We ran GGA-PBEsol on cubic Cs3RbH4 (Pm-3m, #221) and found that its average volume per atom is 29.7 Å^3/atom.

When orthorhombic Hg2ZnTeS2 (Imm2, #44) is calculated with r²SCAN, the average volume per atom is 26.6 Å^3/atom.